First-principles data

Q: What does DFT (r2SCAN) give for substitutional molybdenum on the gallium site in chalcopyrite CGSe (dopant: Mo, 12.5%)?
A: The cell length a is 5.605 Å, the c-axis length is 11.16 Å, the average nearest-neighbor distance at the 4-coordinate dopant site is 2.447 Å and the relative variation of the volume per atom is 0.359 %.